DFT results

crystal	symmetry	theory	remark	E_surf [J/m²]
(110) Cs5Ge3 surface	P-4b2	DFT-r2SCAN	perhaps lowered by a distortion	0.14
(011) Pd3Ta surface	Pmmn	DFT-r2SCAN	-	2.00